DFT results

[r²SCAN+D3(BJ)] NbRuRhGa (P4mm): near-Fermi-level density of states (DOS, window half-width ≈ 0.2 eV) = 0.627 states/eV per atom, mean Fermi velocity ⟨v_F⟩ = 4.092 10⁵ m/s